{"compound": "InGaZnO4 quenched into the amorphous state at 270 K ps⁻¹", "system": "O atom (bonded to 2 In and 2 Zn; 3.69 Å from the defect) at interstitial H (charge +1; as a hydroxyl; nearest metals Zn at 2.5 Å, Ga at 2.6 Å, In at 2.6 Å, Zn at 2.9 Å and In at 3.1 Å)", "method": "LAK on r2SCAN geometries", "remark": "such values missed their lab check; a learned potential made the glass", "¹⁷O quadrupolar coupling constant C_Q [MHz]": 2.96}